1. Fe₂NiO₂F₄ [P4₂/mnm, #136]: r2SCAN+U net spin moment 0.00 Bohr magnetons per atom